OH⁻/N(CH3)4⁺ etching of the Ge-H bond of the Ge(SiH3)3-H cluster (model for SiGe) in water, reactants plus 3 explicit H2O, preformed etchant complex conc. 1 M, direct non-adduct route; PBE0-D3(BJ)/SMD//B3LYP-D4 (remark: this method missed its lab check; the change with temperature is unreliable; rough, as its top isn't a saddle; ωB97M-V's barriers for Ge and SiGe are far above those from measured etch rates); log10 of the Eyring rate per bond in s⁻¹ (80 °C, 1 mol/L of preassociated etchant) -6.5
hydrolytic cleavage of the Si-C linkage of SiF3-C6H5 by H3O⁺(aq) (cluster model, low-k film as deposited or plasma-treated), associative pathway, 3 additional explicit waters, etchant concentration 1 mol/L; r²SCAN-D4/SMD//B3LYP-D4 (remark: this method missed its lab check; the change with temperature is unreliable; probably too high, as the hydronium must stay beside the bond); log10 of the Eyring rate per bond in s⁻¹ (80 °C, 1 mol/L of etchant) -7.5; log10 of the Eyring rate per bond in s⁻¹ (160 °C, 1 mol/L of etchant) -5.7
two-HF pathway for Si–O cleavage in the Si(OSiH3)(OH)F-OSiH3 model of SiO2 in aqueous solution, associative mechanism, 3 additional explicit waters, preformed etchant complex at 1 mol/L; ωB97M-V/C-PCM//B3LYP-D4 (remark: this method missed its lab check; the change with temperature is unreliable); log10 of the Eyring rate per bond in s⁻¹ (80 °C, 1 mol/L of preassociated etchant) 2.1
the aqueous cleavage of the Hf-O bond of Hf(OH)3-OAl(OH)2(H2O) (a cluster model of doped or mixed HfO2) by HF with H3O⁺, 3 further explicit waters, etchant at 1 mol/L, its parts already together, a path on which the metal first binds the new group; r²SCAN-D4/SMD//B3LYP-D4 (remark: this method missed its lab check; the change with temperature is unreliable; the metal has fewer neighbors than in many solids, so may react far more easily than its film; the metal may hold too few waters; ωB97M-V's barriers on metals are below measured ones; forms with a further bridge, which can be much lower, were left out); log10 of the Eyring rate per bond in s⁻¹ (80 °C, 1 mol/L of preassociated etchant) 5.6
HO2⁻-mediated Ge–Ge bond oxidation of the Ge model cluster GeH2(GeH3)–GeH3 in water, oxidation in a single elementary step, 1 molar etchant, 4 more waters included explicitly; LC-ωPBE-D3(BJ)/SMD//B3LYP-D4 (remark: this method missed its lab check; the change with temperature is unreliable; ωB97M-V's barriers for Ge and SiGe are far above those from measured etch rates); log10 of the Eyring rate per bond in s⁻¹ (80 °C, 1 mol/L of etchant) -10.9
H3PO4-assisted aqueous-phase reaction Ge(GeH3)3-GeH3 + H2O (Ge–Ge cleavage, Ge cluster model), 3 more waters included explicitly, 1 mol dm⁻³ etchant, proceeds directly with no adduct; LC-ωPBE-D3(BJ)/SMD//B3LYP-D4 (remark: this method missed its lab check; the change with temperature is unreliable; ωB97M-V's barriers for Ge and SiGe are far above those from measured etch rates); log10 of the Eyring rate per bond in s⁻¹ (80 °C, 1 mol/L of etchant) -16.7; log10 of the Eyring rate per bond in s⁻¹ (160 °C, 1 mol/L of etchant) -13.0
oxidative attack of aqueous H2O2, together with HF, on the Si–Ge bond of the SiGe model cluster SiH(GeH3)(OH)-GeH3, 3 extra explicit H2O, preassociated etchant at 1 mol/L, multistep oxidation; LC-ωPBE-D3(BJ)/SMD//B3LYP-D4 (remark: this method missed its lab check; the change with temperature is unreliable; ωB97M-V's barriers for Ge and SiGe are far above those from measured etch rates); log10 of the Eyring rate per bond in s⁻¹ (80 °C, 1 mol/L of preassociated etchant) -4.2
aqueous oxidation of the Ge-Si bond of Ge(OH)-Si at a corner of a ten-atom cage cut from silicon and capped with H, as on a (111) face, with Si elsewhere (a cluster model of SiGe) by peracetic acid, 1 M etchant, +3 explicit H2O, multi-step oxidation; ωB97M-V/C-PCM//B3LYP-D4 (remark: this method missed its lab check; the change with temperature is unreliable; ωB97M-V's barriers for Ge and SiGe are far above those from measured etch rates); log10 of the Eyring rate per bond in s⁻¹ (80 °C, 1 mol/L of etchant) -0.9